| Formula | Symmetry | Theory | Result |
|---|---|---|---|
| orthorhombic Hf₃ScN | Cmcm | DFT-r2SCAN | mass density 10.69 g/cm3; average nearest-neighbor distance 2.369 Å; a-axis lattice constant 3.178 Å; lattice constant b 12.10 Å; lattice constant c 9.604 Å; average distance d_avg from Sc to the 11 nearest atoms 3.161 Å |
| trigonal Ba₂CdO₃ | P3̄m1 | DFT-r2SCAN | mass density 6.656 g/cm3; average nearest-neighbor distance 2.590 Å; a-axis lattice constant 3.742 Å; lattice constant c 8.949 Å; average of the 6 shortest interatomic distances from the Ba site 2.703 Å |